First-principles data

1. a-InGaZnO₄ cooled at a rate of 3 × 10¹² K/s, O atom (neighbours Ga at 1.91 Å (which has 4 O), In at 2.20 Å (4 O), In at 2.22 Å (6 O), In at 2.25 Å (5 O); 2.92 Å from the defect) at an O vacancy holding two H (charge 0; as two H on metals; the missing O was bonded to 3 Ga; nearest metals Ga at 1.6 Å, Ga at 2.1 Å, Ga at 2.8 Å, Ga at 2.9 Å and Zn at 3.3 Å): LAK on r2SCAN geometries (remark: such values missed their lab check; a learned potential made the glass; includes a lasting rearrangement of the glass; the sign means little, as η is near 1) nuclear quadrupole coupling constant C_Q of ¹⁷O 2.41 MHz, quadrupolar asymmetry 0.95